Calculated properties

Ta3Nb5N8 (tantalum niobium nitride) (Imm2, no. 44), [001] axis strained uniaxially by +1.2%
functional: PET-OMAD-S (machine-learned potential)
strain energy E_s: 1.813 meV atom⁻¹
stress along the uniaxial loading direction (positive for tension): 4.680 GPa